Calculated properties

Dy9S8F11 (space group Imm2) by r2SCAN+rVV10 (remark: 4f levels left out) -> calculated E<sub>P</sub> at the smallest direct gap 0.04 eV